Calculated properties

Hf3ZrC4 (Pmmm), neutral hafnium-on-zirconium antisite defect (Hf_Zr), 32-atom supercell
functional: r2SCAN meta-GGA
average outward movement of the atoms coordinating the defect site: -0.013 angstrom
largest host-atom relaxation distance: 0.013 angstrom

Mo6SnS8 (R-3)
functional: DFT (PBE)
remark: doubtful: the average over energy may be far from the value at the Fermi level itself, and can even change the other way
near-Fermi-level density of states (DOS, window half-width ≈ 0.4 eV): 0.498 states/eV per atom

InS (indium(II) sulfide) (P63/mmc)
functional: r2SCAN+rVV10
effective mass of electrons: 0.18 m₀
experiment: InS (orthorhombic, Pnnm): electron mass = 0.4 m_e

PbSi4Ge5 (I-4m2), (100) surface, 8.1 Å film
functional: DFT (PBE)
remark: doubtful: the cells may differ in a second way, such as a distortion that only some of them made, so their differences needn't come from the stated change
specific surface energy: 0.8 J m⁻²

TaNbAsP (Imm2)
functional: PET-MAD-S 1.6 (machine-learned potential)
arithmetic mean of the Voigt and Reuss shear moduli: 97.04 GPa
modulus of elasticity (Hill average): 242.9 GPa

LiFe6Ge4 (R-3m), (0001) surface, 6.4 Å film
functional: DFT (PBEsol)
near-Fermi-level density of states (DOS, window half-width ≈ 0.2 eV): 0.810 states/eV per atom
spin polarisation of the electronic states near the Fermi level: -34.41 %
largest local spin magnetic moment μ_spin: 1.896 Bohr magnetons

Pt4SeS7, ultrathin sheet
functional: WC
remark: doubtful
electron affinity: 4.6 eV

dinickel orthosilicate spinel, aluminum incorporated on the silicon sublattice (Al_Si), on 1 of 4 sublattice sites
functional: DFT (PBEsol)
substitution energy: 0.3 eV

NbRuCoAl (P4mm), (110) surface, 6.5 Å film
functional: r2SCAN meta-GGA
remark: doubtful: it includes the strain energy of another functional's geometry
specific surface energy: 2.0 J m⁻²

C2GeSi5 (Cm)
functional: DFT (PBE)
volume per atom: 15 Å³ per atom

InAlN2 (P3m1), (11-20) facet, 9.9 Å thick film
functional: PET-MAD-S 1.6 (machine-learned potential)
specific surface energy: 1.5 J m⁻²

GeSi2N4 (P21/m), (0 1 0) facet, 7.5 Å thick film
functional: DFT-LDA
remark: doubtful: it includes the strain energy of another functional's geometry
specific surface energy: 2.8 J m⁻²

MoSSe (P-6m2), neutral sulfur vacancy defect (Vac_S), 24-atom supercell
functional: PBE+D3(BJ)
calculated highest occupied to lowest unoccupied eigenvalue gap: 0.053 eV

In3Al2As5 (R3m), mercury incorporated on the indium sublattice (Hg_In) (site 2 of 3), on 1 of 12 sublattice sites
functional: HSE06 hybrid DFT
calculated highest occupied to lowest unoccupied eigenvalue gap: 0.000 eV

NbMo2CN2 (P3m1), neutral molybdenum vacancy defect (Vac_Mo) (next to 6 N), 24-atom supercell
functional: r2SCAN meta-GGA
near-Fermi-level density of states (DOS, window half-width ≈ 0.4 eV): 0.325 states/eV per atom

TlBS3 (P21/c), (0 1 0) facet, 17.6 Å thick film
functional: DFT (PBEsol)
E_vac − E_VBM: 4.7 eV

C49-titanium disilicide, (0 0 1) facet, 3.6 Å thick film
functional: DFT (PBE)
near-Fermi-level density of states (DOS, window half-width ≈ 0.2 eV): 0.739 states/eV per atom

Al2Cu (Immm), (1 1 0) facet, 4.5 Å thick film
functional: DFT-LDA
near-Fermi-level density of states (DOS, window half-width ≈ 0.2 eV): 0.544 states/eV per atom

SrLa2In (Fm-3m)
functional: RPBE
volume per atom: 37 Å³ per atom

SnMgO2 (P4/nmm), (1 0 0) facet, 9.3 Å thick film
functional: PBE+D3
remark: doubtful: it includes the strain energy of another functional's geometry
specific surface energy: 1.0 J m⁻²

Ti2CuAl (Pmmm), (1 1 0) facet, 4.7 Å thick film
functional: EAM (force field)
specific surface energy: 1.2 J m⁻²

HfTaTe4, scandium incorporated on the hafnium sublattice (Sc_Hf) in a sheet, x_Sc = 16.7%
functional: DFT (PBEsol)
E_vac − EF: 4.7 eV

AuGa2 (Fm-3m), mercury incorporated on the gallium sublattice (Hg_Ga), on 1 of 16 sublattice sites
functional: r2SCAN meta-GGA
substitution energy: 0.8 eV

TiTa2NbC4 (P2/m), neutral niobium vacancy defect (Vac_Nb), 32-atom simulation cell, with respect to the elemental phases
functional: rev-vdW-DF2
remark: doubtful: it includes the strain energy of another functional's geometry
E_form: 5.1 eV